gaseous GaH3(NMe3)⁺ (doublet, cation of: trihydrido(trimethylamine)gallium) was studied in ωB97X-D3(BJ), where its highest Hirshfeld spin population on one terminal hydrogen atom bound to the central gallium equals 0.33 and its Hirshfeld spin population on the trimethylamine ligand equals 0.03.
Within ωB97X-D3(BJ), gaseous GaH3(thf)⁺ (doublet, cation of: trihydrido(tetrahydrofuran)gallium) is found to have a highest Hirshfeld spin population on one terminal hydrogen atom bound to the central gallium of 0.33 and a Hirshfeld spin population on the tetrahydrofuran ligand of 0.03.